Cl6Cs2LiSb (space group Fm-3m) / DFT-HSE06 / calculated E_gap 3.74 eV
C4Sc3 (space group P4/mnc) / DFT-r2SCAN / N_3d(EF) of Sc in states/(eV·Sc atom) 0.28 / N_2p(EF) of C in states/(eV·C atom) 0.10
CsIO6Sn (space group P312) / DFT-r2SCAN / ab-plane hole mass 8.3 m_e / mh* (∥ c) 11 m_e
CuGdPb (space group P63mc) / DFT-r2SCAN / shear modulus 48.6 GPa / modulus of elasticity 120 GPa / lateral contraction ratio ν 0.23 / ρ 10.4 g/cc / bulk modulus under hydrostatic loading 74.0 GPa / universal anisotropy factor AU 0.19